formula	symmetry	theory	calculated band gap [eV]
CuO₇S₂Ta	#63	HSE06+D3(BJ)	2.28
Ru₃V₅	#123	hybrid DFT (HSE06)	0.00